Calculated properties

SnPt7Ca8F48 in #148 by r2SCAN0 → enthalpy of formation -2.77 eV atom⁻¹
TlPd15Th4 in #83 by DFT-r2SCAN → enthalpy of formation -0.84 eV atom⁻¹
TaNiAl in Amm2 by DFT-r2SCAN → enthalpy of formation -0.46 eV atom⁻¹
Cd4Ag7LiGe4S16 in #1 by r2SCANh → enthalpy of formation -0.55 eV atom⁻¹
Fe2Ge3O8 in #212 by DFT-HSE06 → enthalpy of formation -1.67 eV atom⁻¹
Mg3TiO8B2 in #11 by DFT-r2SCAN → enthalpy of formation -2.89 eV atom⁻¹
Sr3GeO in #62 by r2SCAN+rVV10 → enthalpy of formation -1.64 eV atom⁻¹
HfTi2O6 in P42/mnm by DFT-r2SCAN → enthalpy of formation -3.44 eV atom⁻¹
Rb2U3O14Te2 in #2 by DFT-r2SCAN → enthalpy of formation -2.56 eV atom⁻¹
Y2Ge in #62 by DFT-r2SCAN → enthalpy of formation -0.76 eV atom⁻¹
RuAl15C8 in P3m1 by DFT-r2SCAN → enthalpy of formation 0.05 eV atom⁻¹
Ni2Ac2Cl in #166 by r2SCAN+rVV10 → enthalpy of formation -0.97 eV atom⁻¹
Zr7NbPd16Ga8 in Fm-3m by DFT-r2SCAN → enthalpy of formation -0.70 eV atom⁻¹
Co16PtSi15 in Fm-3m by DFT-r2SCAN → enthalpy of formation -0.32 eV atom⁻¹
Zn2Mg2Te3Se in #5 by r2SCAN+rVV10 → enthalpy of formation -0.85 eV atom⁻¹
ZrY3O6 in #148 by DFT-r2SCAN → enthalpy of formation -3.68 eV atom⁻¹
InBiSe in #62 by r2SCAN+rVV10 → enthalpy of formation -0.45 eV atom⁻¹
ScCuBaTe3 in #63 by r2SCAN+rVV10 → enthalpy of formation -1.37 eV atom⁻¹
ZnSiF6 in #148 by r2SCAN+rVV10 → enthalpy of formation -3.15 eV atom⁻¹
VMnTe3 in #11 by r2SCAN+rVV10 → enthalpy of formation -0.52 eV atom⁻¹
Zn2Li3SbO6 in #12 by DFT-HSE06 → enthalpy of formation -1.75 eV atom⁻¹
Sr4GeSiS8 in Pmc21 by r2SCAN+rVV10 → enthalpy of formation -1.70 eV atom⁻¹
HfY3N4 in #65 by DFT-r2SCAN → enthalpy of formation -1.97 eV atom⁻¹
Cu2MgSiSe2S2 in C2 by r2SCAN+rVV10 → enthalpy of formation -0.74 eV atom⁻¹
In3Zn2Ba3 in #63 by r2SCAN+rVV10 → enthalpy of formation -0.45 eV atom⁻¹
Ga6Ca2BaO12 in #174 by DFT-HSE06 → enthalpy of formation -2.21 eV atom⁻¹
L12 SnPd3 by DFT (LDA) → enthalpy of formation -0.54 eV atom⁻¹
LaPd6Te2 in I4mm by DFT-r2SCAN → enthalpy of formation -0.54 eV atom⁻¹
BeCd4Te5 in #82 by r2SCAN+rVV10 → enthalpy of formation -0.49 eV atom⁻¹
ZrPdAl in Amm2 by DFT-r2SCAN → enthalpy of formation -0.74 eV atom⁻¹
K2NiF4-type ZnRb2F4 in #139 by r2SCAN+rVV10 → enthalpy of formation -2.90 eV atom⁻¹
CuNiCr2O8 in P-1 by r2SCAN+U+rVV10 → enthalpy of formation -1.44 eV atom⁻¹